Computed values

| crystal | space group | theory | mass density [g/cc] | avg. NN distance r_NN [Å] | lattice parameter a [Å] | lattice constant c [Å] | average Hg-site bond length (4 nearest neighbors) [Å] |
|---|---|---|---|---|---|---|---|
| Hg5Se4Te | I-4m2, #119 | PBEsol | 7.978 | 2.683 | 4.421 | 30.80 | 2.695 |